Simulation summary

| formula | case | theory | remark | ν_imag (rest of the glass frozen) [cm⁻¹] | distance between the attacked and leaving Si atoms [Å] | distance between the attacked Si and the O of the molecule [Å] | separation of the migrating hydrogen from the molecule-derived oxygen [Å] | distance of the transferred hydrogen atom from the leaving silicon atom [Å] |
|---|---|---|---|---|---|---|---|---|
| hydrogenated amorphous silicon carbide (a-SiC:H, 42 at.% H, Si40C44H60 cell) | reaction Si-Si + CH3OH → Si-OCH3 + H-Si of one molecule with one Si-Si bond, at one 2.4 Å bond picked for a low transition state and for a low product, with the attacked Si bonded to 3 C and 1 Si, and the leaving Si to 3 C and 1 Si at angles of 96°, 101° and 118° to the bond, at the transition state | r²SCAN+rVV10 | the glass is a bond-switching model | 1202 | 2.72 | 2.01 | 1.25 | 1.77 |